Computed values

B2GP-PLYP-D3(BJ)//ωB97X-D3(BJ) predicts that the gas-phase dissociative ionization e⁻ + nPrCOOH → CH2C(O)OH + C2H5⁺ + 2 e⁻ (parent molecule: butyric acid) (remark: this method's mean absolute error is over its lab check's limit) has a thermochemical threshold energy at 0 K of 11.61 eV.
CCSD(T)//ωB97X-D3(BJ) gives the gas-phase dissociative electron attachment e⁻ + SiH2(OiPr) → SiH2 + OiPr⁻ (remark: not checked against measurements) a thermochemical threshold energy at 0 K of 1.98 eV.
PBE0-D3(BJ)//ωB97X-D3(BJ) predicts that the gas-phase dissociative ionization e⁻ + SiEt(OMe) → SiEt + OCH3⁺ (rearranged) + 2 e⁻ (remark: not checked against measurements) has a thermochemical threshold energy at 0 K of 11.81 eV.
ωB97M-V//ωB97X-D3(BJ) predicts that the reaction NbO(OH)(g) + e⁻ → NbO⁺(g) + OH⁻(g) + e⁻ (remark: not checked against measurements) has a thermochemical threshold energy at 0 K of 9.97 eV.
B2GP-PLYP-D3(BJ)//ωB97X-D3(BJ) gives the gas-phase dissociative electron attachment e⁻ + 1,3,5-C6H3F3 → C6H2F3 (SMILES Fc1[c]c(F)cc(F)c1) + H⁻ (parent molecule: 1,3,5-trifluorobenzene) (remark: not checked against measurements) a thermochemical threshold energy at 0 K of 4.55 eV.
B2GP-PLYP-D3(BJ)//ωB97X-D3(BJ) predicts that the gas-phase dissociative ionization e⁻ + AlMe(acac) → Al(acac)⁺ + CH3 + 2 e⁻ (acac: acetylacetonato) (remark: not checked against measurements) has a thermochemical threshold energy at 0 K of 8.57 eV.
ωB97M-V//ωB97X-D3(BJ) gives the gas-phase dissociative ionization e⁻ + MgCp(NHMe) → MgCp⁺ + NHMe + 2 e⁻ (remark: not checked against measurements) a thermochemical threshold energy at 0 K of 9.66 eV.
B2GP-PLYP-D3(BJ)//ωB97X-D3(BJ) gives the gas-phase dissociative electron attachment e⁻ + SiH3(CH2tBu) → SiH2(CH2tBu)⁻ + H (remark: not checked against measurements) a thermochemical threshold energy at 0 K of 2.69 eV.
r²SCAN-D4//ωB97X-D3(BJ) gives the gas-phase ion-pair formation e⁻ + SnCl4(py) → SnCl3(py)⁺ + Cl⁻ + e⁻ (py: pyridine) (remark: not checked against measurements) a thermochemical threshold energy at 0 K of 6.26 eV.
ωB97M-V//ωB97X-D3(BJ) gives the gas-phase dissociative ionization e⁻ + HfBr2 → HfBr⁺ + Br + 2 e⁻ (remark: not checked against measurements; spin-contaminated) a thermochemical threshold energy at 0 K of 11.45 eV.
B2GP-PLYP-D3(BJ)//ωB97X-D3(BJ) predicts that the gas-phase ion-pair formation e⁻ + n-Si4H10 → SiH3SiHSiH2SiH3⁺ + H⁻ + e⁻ (parent molecule: tetrasilane) (remark: not checked against measurements) has a thermochemical threshold energy at 0 K of 9.71 eV.
PBE0-D3(BJ)//ωB97X-D3(BJ) predicts that MoBr4⁻ formation by electron attachment to gas-phase MoOBr4 with loss of a neutral oxygen atom (remark: not checked against measurements) has a thermochemical threshold energy at 0 K of 1.57 eV.
r²SCAN-D4//ωB97X-D3(BJ) gives the gas-phase dissociative electron attachment e⁻ + Cr(acac)3 → Cr(acac)2⁻ + acac (acac: acetylacetonato) (remark: not checked against measurements) a thermochemical threshold energy at 0 K of 3.13 eV.
PBE0-D3(BJ)//ωB97X-D3(BJ) predicts that the gas-phase ion-pair dissociation e⁻ + ZrCl3(NCO) → ZrCl2(NCO)⁺ + Cl⁻ + e⁻ (remark: not checked against measurements) has a thermochemical threshold energy at 0 K of 8.98 eV.
r²SCAN-D4//ωB97X-D3(BJ) gives electron-impact dissociative attachment of TaH4 gas forming TaH3 and H⁻ (remark: not checked against measurements) a thermochemical threshold energy at 0 K of 2.26 eV.
ωB97M-V//ωB97X-D3(BJ) predicts that the gas-phase ion-pair formation e⁻ + NbBr5 → NbBr4⁺ + Br⁻ + e⁻ (remark: not checked against measurements) has a thermochemical threshold energy at 0 K of 6.33 eV.